Calculated properties

compound  system  functional  remark  ΔG(separated reactants → product complex) at 25 °C [kJ/mol]
the aqueous cleavage of the Si-Si bond of Si(SiH3)(OH)2-SiH3 (a cluster model of silicon) by F⁻  6 further explicit waters, etchant at 1 mol/L, associative path  r2SCAN-D4/SMD//B3LYP-D4  this method missed its lab check  -96.5
aqueous reaction Si(OH)$_3$-NHSiH$_3$ + HF$_2$⁻ (Si–N scission, SiN_x cluster model)  2 added explicit waters, c(etchant) = 1 mol/L, along the associative path  DLPNO-CCSD(T)/CBS//B3LYP-D4 plus ωB97M-V/SMD solvation  this method missed its lab check  -26.1